First-principles data

[HSE06] Sc2ZrGa9 intermetallic (#123), neutral interstitial boron, 48-atom simulation cell, with respect to the elemental phases (remark: doubtful: it includes the strain energy of another functional's geometry): E_f = 2.05 eV
[LDA] Ti5VC3 (titanium vanadium carbide) (#65), neutral vanadium-site vacancy, 36-atom simulation cell: electronic DOS in a window of about ±0.4 eV centered on the Fermi energy = 0.769 states/eV per atom
[GGA-PBEsol] CrRh5 intermetallic (#189), (10-10) slab, film 16.0 angstroms in thickness: calculated band gap = 0.00 eV
[HSE12s] Hf3Co2Au3 intermetallic (#189), (10-10) slab, film 18.0 angstroms in thickness (remark: doubtful: it includes the strain energy of another functional's geometry): surface energy = 2.49 J m⁻²
[PBEsol+SOC] FeCo2 intermetallic (#12), (001) slab, film 4.0 angstroms in thickness: vacuum work function = 4.90 eV
[GGA-PBEsol] Mo9PtNiCu intermetallic (#99), niobium-for-molybdenum substitution (next to 8 Mo and 4 Ni), 1 out of 36: electronic DOS in a window of about ±0.4 eV centered on the Fermi energy = 0.782 states/eV per atom
[GGA-PBEsol] MgCd2Se3 (magnesium cadmium selenide) (#164), (10-10) slab, film 10.3 angstroms in thickness: calculated band gap = 0.53 eV
[SevenNet-0 (machine-learned potential)] Sr4Sn2PO7 (Cm), middle pair: binding energy E_b of the defect pair (negative for attraction) = -2.587 eV
[HSE06] CaMgCu intermetallic (#129), (100) slab, film 4.2 angstroms in thickness (remark: doubtful): electronic DOS in a window of about ±0.2 eV centered on the Fermi energy = 0.420 states/eV per atom
[HSE06] Ti4C3Ge (#194): electronic DOS in a window of about ±0.4 eV centered on the Fermi energy = 0.228 states/eV per atom, G_H = 162.1 GPa, modulus of elasticity (Hill average) = 386.9 GPa, c11 = 437.6 GPa, c12 = 103.4 GPa, c13 = 105.2 GPa
[r²SCAN] Fe7Pt6 (R-3m), (10-11) surface, 12.2 Å film: electronic DOS in a window of about ±0.2 eV centered on the Fermi energy = 0.625 states/eV per atom, spin polarisation near the Fermi level = -56.55 %, maximum local spin moment = 3.297 μ_B
[HSE06] Y2CoSi2 (yttrium cobalt silicide) (#12) (remark: doubtful: it includes the strain energy of another functional's geometry): enthalpy of formation = -0.79 eV/atom
[r²SCAN] PdPt2Sb2 (palladium platinum antimonide) (#166): electronic DOS in a window of about ±0.2 eV centered on the Fermi energy = 0.356 states/eV per atom
[HSE06] potassium permanganate(001) surface (#62), film 11.1 angstroms in thickness: conduction band minimum below the vacuum level = 5.22 eV
[GAM] LaYMg4Cd2 intermetallic (#123): electronic DOS in a window of about ±0.4 eV centered on the Fermi energy = 0.658 states/eV per atom, alloy formation enthalpy from the P4/mmm parent compounds LaYCd6 and LaYMg6 = 19.00 meV/atom
[HSE06] K3TiNb2O9 (potassium titanium niobium oxide) (#164), neutral antisite niobium on the potassium sublattice (site 2 of 2), 30-atom simulation cell, with respect to the elemental phases (remark: doubtful: it includes the strain energy of another functional's geometry): E_f = -3.72 eV
[r²SCAN] zirconium trisulfide (#11), cadmium-for-zirconium substitution, 1 out of 8: calculated largest eigenvalue gap in the neighborhood of the Fermi level = 1.017 eV, calculated E_gap (HOMO-LUMO) = 0.187 eV [experiment: undoped ZrS3 (ZrSe3 type, P21/m): optical gap 2.2 eV (optical absorption)]
[GGA-PBEsol] Ta2W intermetallic (#164), (10-11) slab, film 9.2 angstroms in thickness: vacuum work function = 3.54 eV
[HSE06] V8Co intermetallic (#139): calculated band gap = 0.00 eV
[r²SCAN] Pt9Sn2Bi (P4/mmm), neutral Sn vacancy, 24-atom cell: electronic DOS in a window of about ±0.4 eV centered on the Fermi energy = 0.522 states/eV per atom
[LDA] Mg4In5Ga (P-1), (100) surface, 10.2 Å film: vacuum work function = 3.98 eV
[HISS] thallium nickelate(001) surface (#62), film 10.4 angstroms in thickness: maximum local spin moment = 1.078 μ_B
[TM] Zr6TiBi2 intermetallic (#189): electronic DOS in a window of about ±0.4 eV centered on the Fermi energy = 0.809 states/eV per atom
[v2-sregTM] Sb2Ga2STe3Se2 (#8): calculated band gap = 0.00 eV
[r²SCAN] titanium aluminide (#141), neutral antisite titanium on the aluminum sublattice, 36-atom simulation cell: average outward relaxation of the first-neighbor shell around the defect = 0.006 Å, max. displacement of host atoms = 0.022 Å
[r²SCAN] Co2NiCuAl4 intermetallic (#123), neutral interstitial hydrogen, 32-atom simulation cell: electronic DOS in a window of about ±0.4 eV centered on the Fermi energy = 0.330 states/eV per atom, spin polarisation near the Fermi level = -16.83 %, total magnetization of the cell = 7.829 μ_B, maximum local spin moment = 0.959 μ_B
[HISS] Au5Ag2Cu intermetallic (#139), (100) slab, film 4.0 angstroms in thickness: electronic DOS in a window of about ±0.2 eV centered on the Fermi energy = 0.242 states/eV per atom
[GGA-PBEsol] Co2Ga2Sn intermetallic (#164), (0001) slab, film 9.7 angstroms in thickness: electronic DOS in a window of about ±0.2 eV centered on the Fermi energy = 0.720 states/eV per atom
[r²SCAN] CaNiSb2 (calcium nickel antimonide) (#129): enthalpy of formation = -0.61 eV/atom
[r2SCAN+D3(BJ)-ATM] MgZr3N (magnesium zirconium nitride) (#63), titanium-for-zirconium substitution (15-fold site), 1 out of 18: electronic DOS in a window of about ±0.4 eV centered on the Fermi energy = 0.609 states/eV per atom
[LDA] tetragonal SrTiO3 (I4/mcm), Ir substituting for Ti, 1 in 8: total magnetization of the cell = 1.001 μ_B, maximum local spin moment = 0.537 μ_B
[GGA-PBEsol] ScNbPt2Sn2 intermetallic (#31), (100) slab, film 4.4 angstroms in thickness: ionization potential = 4.27 eV